Simulation summary

theta-Al2O3, (N_O + N_O) complex, charge -1, spin 1/2, on the O site with 3 Al at a mean 1.79 Å and the O site with 3 Al at a mean 1.79 Å, about C2h symmetry, nucleus: N with 3 Al at 1.78 to 1.85 Å, part of the defect and with the most spin, mean of 2 alike; HSE06 (remark: this charge is never the stable one); net p spin on the atom (in its PAW sphere): 0.317 electrons
polar orthorhombic HfO2 (Pca21), (La_Hf + H_i) complex, charge -1, spin 1/2, about C1 symmetry, nucleus: O with 2 Hf at 2.00 to 2.03 Å and 1 La at 2.40 Å, 2.47 Å from the atom with the most spin; HSE06 (remark: this charge is never the stable one; the electron may be partly the host's own); net p spin on the atom (in its PAW sphere): 0.027 electrons